Simulation summary

1. trigonal Mn3Ra2Rb2TeO12 [P-3m1]: r²SCAN+U mass per unit volume 6.00 g/cc, E_hull (compound itself excluded from the hull) 25 meV/atom
2. monoclinic CoCaSi2 [P21/m], (100) surface: r2SCAN r2SCAN molecular adsorption energy of NH3 -0.87 eV
3. rhombohedral Al2Y2Si2As [R-3m], (01-15) surface: r2SCAN r2SCAN molecular adsorption energy of NH3 -1.02 eV
4. tetragonal Co13Mn8Sb8 [I-4m2], double counting: fixed, kelvin: 600: r²SCAN+DMFT at 600 K with a fixed double counting proportion of states on the magnetic ions at the poorer edge of the DMFT band gap, defined as 0 if the gap is absent or set by a broad band 0.00 %
5. rhombohedral LiPO3NH3 [R3]: r2SCAN mass per unit volume 1.89 g/cc, E_hull (compound itself excluded from the hull) 22 meV/atom, cohesive energy (E_coh) 4.34 eV atom⁻¹
6. tetragonal PdIr5Ta2 [P4/mmm], (113) surface: r2SCAN work function 4.9 eV
7. triclinic Tl3In5O16H16F8 [P-1], (001) surface: HSE06, as a correction to r²SCAN+rVV10 (remark: from the mean of two faces 0.8 eV apart) IP (HSE06, most stable facet) 8.42 eV, E_vac − E_C (HSE06) 5.14 eV
8. rhombohedral Sc3Li2RbO6 [R3m]: r²SCAN+rVV10 formation energy from the elements -3.1 eV atom⁻¹
9. tetragonal Pd2SrBaB2N2 [P4/nmm]: r2SCAN mass per unit volume 6.45 g/cc, cohesive energy (E_coh) 5.17 eV atom⁻¹, DOS at the Fermi level 0.089 per eV per atom
10. SnGe5 [P-1]: r²SCAN+rVV10 net magnetization 0.0 μ_B/atom
11. Pt4Sn [Cmmm]: r2SCAN formation energy from the elements -0.3 eV atom⁻¹
12. Cs3LiMo6Se8 [P-1]: r2SCAN mass per unit volume 5.70 g/cc, cohesive energy (E_coh) 4.08 eV atom⁻¹
13. rhombohedral ordered ScSe0.2S0.8 [R-3m]: r2SCAN formation energy from the elements -2.0 eV atom⁻¹
14. monoclinic W5TaKS12 [Pm]: HSE06 computed E_g (with SOC) 1.92 eV
15. orthorhombic Mo2Cr3O12 [Pbcn], (100) surface, slab: large: the study of adsorption in HSE06 (starting from r²SCAN's structures) energy of adsorption of OH from the Heyd–Scuseria–Ernzerhof (HSE06) functional 2.34 eV
16. orthorhombic TmLaP2S2 [Pnma]: r²SCAN+rVV10 bulk modulus 84 GPa
17. orthorhombic AsO2 [Pnma]: QSGW with the vertex E_g (QSGW with vertex corrections) 7.36 eV, minimum direct band gap from QSGW with vertex corrections 7.54 eV
18. Ba2Sr3V3O13 [P-1]: r²SCAN+U formation energy from the elements -3.0 eV atom⁻¹
19. monoclinic BPS4 [P21]: r²SCAN+rVV10 formation energy from the elements -0.4 eV atom⁻¹
20. tetragonal Cu6Ni2Sm3KSi6As2 [P-4m2]: a learned potential, on slabs that it relaxed and DFT didn't average surface energy of the equilibrium crystal shape from slabs relaxed with a machine-learned potential rather than DFT 0.97 J/m^2, Wulff area fraction of the main facet family from slabs relaxed with a machine-learning potential but not with DFT 54 %, flatness of the Wulff construction from slabs optimized with a machine-learned interatomic potential and not with DFT 2.59, elongation of the equilibrium crystal shape from slabs relaxed with a machine-learned potential rather than DFT 1, Wulff particle sphericity Ψ (surface slabs relaxed by a machine-learning force field, not DFT) 0.80
21. orthorhombic SnLa [Cmcm]: r2SCAN lowest antisite pair formation energy 3.24 eV
22. tetragonal HfGdRbO4 [P-421m]: HSE06 computed minimum direct band gap 5.14 eV
23. Rb2PdGeO4 [P-1]: HSE06 computed minimum direct band gap 3.19 eV, computed E_g (with SOC) 3.18 eV
24. triclinic HgBi2O4 [P-1]: r²SCAN+rVV10 mass per unit volume 9.33 g/cc, cohesive energy (E_coh) 3.52 eV atom⁻¹